DFT results

RbK2UBr6 in R3
functional: r²SCAN+U shifted to the HSE06 gap
E_onset (direct absorption, α = 1/μm): 3.15 eV
calculated absorption onset energy minus bandgap: 0.05 eV
E_onset (direct absorption, α = 10/μm): 3.41 eV
589 nm absorption coefficient due to k-conserving transitions: 0.00 per μm
ideal solar cell efficiency for a 0.5 μm thick absorber with direct absorption only: 1.8 %

MnNb4S8 in P63/mmc
functional: r2SCAN meta-GGA
σ_abs/V for a small spherical nanoparticle in water at λ = 400–700 nm: 6.9 μm²/μm³
σ_abs/V for a small spherical nanoparticle in water at λ = 700–1350 nm: 2.9 μm²/μm³